Simulation summary

With DFT-LDA, we obtain for the (001) face of bridgmanite (magnesium metasilicate) (film thickness 7.1 Å) an average nearest-neighbor distance of 1.800 Å, a film thickness (nucleus to nucleus) of 6.434 Å and a minimum interatomic distance of 1.655 Å.